First-principles data

Calculations on a (110)-oriented Al4AgNi3 surface (P4/mmm) (4.1 Å thick) with LDA yield a workfunction of 4.8 eV.
Calculations on a (100)-oriented In3Ag2 surface (C2/m) (4.5 Å thick) with r2SCAN yield a workfunction of 4.2 eV.
With mBEEF, we obtain for a (11-20)-oriented Al2CuNiCo surface (P3m1) (3.9 Å thick) a workfunction of 4.6 eV.
With r2SCAN+D3(BJ)-ATM, we obtain for a (110)-oriented ordered SrMg0.5Zn0.5 surface (Fm-3m) (5.6 Å thick) a workfunction of 2.8 eV.